Computed values

Within r2SCAN+rVV10, a (0001) slab of As<sub>2</sub>Te<sub>2</sub>Se in #166 is found to have a γ<sub>surf</sub> of 0.18 J/m^2.
LaCu4P3 in P4/nmm was studied in r2SCAN with the coupling to phonons, where its electronic heat capacity coefficient calculated with r2SCAN, after any correction for spin-orbit interaction equals 3.59 mJ/(mol K²).